Computed values

Task: estimate the r2SCAN+rVV10 result for V$_5$Cr (P6$_3$/mmc, no. 194).
Answer: formation energy 0.09 eV per atom

Task: estimate the PET-OMat-S+D3(BJ) (machine-learned potential) result for CdSiSbAs (I2$_1$2$_1$2$_1$, no. 24).
Answer: formation energy 0.07 eV per atom